Simulation summary

We ran r2SCAN+U on monoclinic Li6Mg3CrGe2O12 (Pm) and found that its highest longitudinal piezoelectric charge constant is 14.5 pC/N, its maximum longitudinal piezoelectric constant e_33 is 1.17 C/m², its maximum e31,f is 1.14 C/m², its hydrostatic piezoelectric coefficient d_h is 2.8 pC/N and its largest shear piezoelectric strain constant is 17.6 pC/N.